Task: estimate the PBEsol result for the band of the symmetric Si-N stretch of N bonded to Hf and two Si (one mode per cell) at the reacting site after the step N-HfCl(NH2)2* + NH3 → N-Hf(NH2)3* + HCl (earlier: HfCl4 binds at N-H and loses Cl as HCl, then NH3 replaces the grafted group's Cl with NH2, releasing HCl (twice)) on β-Si3N4(0001) with 6.0 NH2/nm² and 6.0 NH/nm² (simulation cell of 1.5 nm²) (remark: not checked against measurements; the product may have lower forms; less sure, as it couples to atoms that were held; rough, from few k-points).
Answer: I_IR per cell (in-plane, x + y) 300 km/mol

Q: What does r2SCAN+rVV10 give for the reaction Al(NMe2)2* + F* + Ga(NMe2)3(g) → Al(NMe2)3* + GaF(NMe2)2(g) at a top Al atom (originally bonded to 6 F) on 6-coordinate surface site on α-AlF3(01-12) (cell area 1.92 nm²) (remark: not checked against measurements; a state may be metastable)?
A: The reaction energy of the ligand uptake step is 0.56 eV.

Task: estimate the CCSD(T)//ωB97X-D3(BJ) result for the gas-phase dissociative electron attachment e⁻ + AlCl2(NHtBu) → AlCl2 + NHtBu⁻ (remark: not checked against measurements).
Answer: thermochemical onset at 0 K 3.54 eV

Task: estimate the r2SCAN+rVV10//rev-vdW-DF2 result for atomic C overlayer on θ-CuAl2(101), Al/Cu-terminated (A = 1.41 nm²) (remark: not checked against measurements; the surface itself rearranges; may be far too high, as forms that rebuild the surface were set aside).
Answer: E_form per adsorbate (mean, 8.5 nm⁻², reference states CH4(g), H2(g)) 2.15 eV

Task: estimate the r2SCAN ΔSCF on r2SCAN+rVV10 geometries result for a C atom (in C8H13Pt; bonded to H and 2 C, and to 3 Ta of the surface) of reacted Pt(MeCp)Me3 (split into C8H13Pt (on Ta) and CH3 (on Ta)) on bare Ta(110) (coverage 0.81 per nm²) (remark: its lab check passed, but had no case like this; other products may be lower).
Answer: C 1s binding energy (referenced to the Fermi level, calibrated to one measured line) 284.14 eV

Q: What does LAK ΔSCF on r2SCAN geometries give for an O atom (of a hydroxyl; neighbours Ga at 1.97 Å (which has 5 O), Ga at 2.08 Å (5 O), Ga at 2.11 Å (5 O); H at 0.990 Å; 0.99 Å from the defect) at interstitial H (charge -1; as a hydroxyl; nearest metals Ga at 2.3 Å, Ga at 2.5 Å, Ga at 2.5 Å, Ga at 2.6 Å and Ga at 2.7 Å) in amorphous In-Ga-Zn oxide (In:Ga:Zn = 1:4:1) (remark: a learned potential made the glass; it may ionize in a larger cell; metals trap two of the electrons, and in HSE06 such forms are almost never as stable as charge +1; without the cell's charged background, about 0.2 eV higher per unit of positive charge)?
A: The O 1s core-level shift (CLS) from the mean O binding energy in the pristine film is 1.35 eV.

Q: What does RPBE//r2SCAN+rVV10 give for the reaction 1/2 Br2(g) → Br(surface) on initially bare Si(111), with adatoms and rest atoms (2×2), after adsorbing 3.9 Br per nm² (1.53 nm² cell) (remark: r2SCAN+rVV10 missed its lab check on metals)?
A: The average reaction energy from zero to this coverage is -1.99 eV and the incremental reaction energy, averaged from 2.6 per nm² up to this coverage is -2.04 eV.

Q: What does RPBE//r2SCAN+rVV10 give for the reaction 2 N (adatoms) → N2(g) (desorption of a group V dimer) at two adatoms in neighbouring hollows (bare N and bare N) on clean GaN(0001) with N adatoms, strained by −3.0% in its plane (not counting the cost of moving one adatom there from the 2×2 pattern, 0.99 nm² cell) (remark: not checked against measurements)?
A: The overall reaction energy, products separated is -0.44 eV.

Task: estimate the HSE06 result for Se_Zn in zinc-blende ZnSe (total spin moment of 0 μB in the +2 charge state and 1 μB in the +1 charge state) (remark: such energies were too low in their lab check).
Answer: E_em for electron capture at q = +2 (vertical, if radiative) 1.27 eV and vertical optical ionization energy, hole to the valence band, initial charge state +2 1.15 eV

Task: estimate the r2SCAN result for an O atom (bonded to 4 In; 3.10 Å from the defect) at an O vacancy (charge 0; the missing O was bonded to 3 In; nearest metals In at 1.7 Å, In at 1.8 Å, In at 2.1 Å, In at 3.5 Å and In at 3.8 Å) in amorphous In-Zn mixed oxide with a molar In-to-Zn ratio of 5:1 (remark: such values missed their lab check; a learned potential made the glass; it may ionize in a larger cell).
Answer: ¹⁷O quadrupole coupling C_Q (eQV_zz/h) -2.48 MHz and asymmetry parameter η of the electric field gradient tensor 0.89

Q: What does r2SCAN+rVV10 give for the band of the bend of NH bonded to three Al (mixed with the Mo-O stretch of O bonded to Mo; the lower in wavenumber of 2 such; one mode per cell) at the reacting site after the step N-H* + MoO2Cl2 → N-MoO2Cl* + HCl on (10-10) face of AlN whose topmost Al atoms each carry one NH2 and whose topmost N atoms each carry one H (simulation cell of 0.9 nm²) (remark: the product may have lower forms)?
A: The portion of the band attributable to the stated motion is 70 %.

Q: What does PBEsol on HSE06 geometries give for an N dangling bond (backed by two Si and one Ga) (charge +1; 1.4 Å into the amorphous Si3N4 from the interface at the Ga face (0001) of GaN; nearest its centre are N at 0.0 Å, N at 1.5 Å and Si at 1.9 Å) in a stack of Si3N4/GaN structure with polar interfaces (remark: atoms' shifts narrowly missed their lab check; one small model of the interface)?
A: The initial-state N 1s XPS shift produced by the defect at a single atomic site 3.2 Å from its center is 0.40 eV and the initial-state N 1s XPS shift produced by the defect at a single atomic site 3.3 Å from its center is 0.38 eV.